compound & space group & system & functional & remark & electron-wind coefficient K, the wind's effective charge times the resistivity (negative if pushed along the electron flow) (current along the jump) [μΩ cm] \\
\hline
ruthenium metal (Ru) & P63/mmc, #194 & jump of one solute Al atom into a neighboring Ru vacancy, hop length 2.7 Å, hop vector (1, 1, 0) in units of the lattice vectors a, b, c & r²SCAN + a wind-force scattering model & this method missed its lab check; its sign is often wrong in transition metals & 67 \\
AlCu & C2/m, #12 & jump of one host Cu atom into a neighboring Cu vacancy, migration path of length 2.62 Å and fractional vector [0.13, -0.5, -0.01], initial site Cu 4i with closest neighbor Al at 2.38 Å, final site Cu 4i with closest neighbor Al at 2.49 Å, unit cell angle β of 125° & PBEsol + a wind-force scattering model & the same calculation in r2SCAN missed its lab check & -83 \\